DFT results

r2SCAN-D4//ωB97X-D3(BJ) gives the gas-phase adduct of RhF6 with HCl preceding protonolysis to RhClF5 and HF (spin multiplicity 4) (remark: not checked against measurements) an enthalpy at 298 K relative to the separated reactants of 43.7 kJ/mol.
LAK on r2SCAN geometries predicts that an O atom (neighbours Ga at 1.83 Å (which has 4 O), In at 2.04 Å (5 O), In at 2.12 Å (5 O); 2.56 Å from the defect) at interstitial H (charge -1; as H on metal; nearest metals Ga at 1.7 Å, In at 1.9 Å, Ga at 3.1 Å, Ga at 3.2 Å and In at 3.2 Å) in amorphous InGaO_x (In/Ga = 1/2) (remark: such values missed their lab check; a learned potential made the glass; usually not the lowest form at this charge; includes a lasting rearrangement of the glass) has a quadrupole coupling C_Q of ¹⁷O of 5.11 MHz and a field-gradient asymmetry η of 0.36.